DFT results

With ωB97X-D3(BJ), we obtain for gaseous TaH2Cl3 (name: trichlorodihydridotantalum) a largest Cl-Ta-H angle of 119 degrees and a H-Ta-H angle of 122 degrees.
Calculations on gaseous TaHCl4⁺ (doublet, cation of: tetrachlorohydridotantalum) with ωB97X-D3(BJ) yield a largest Cl-Ta-H angle of 180 degrees.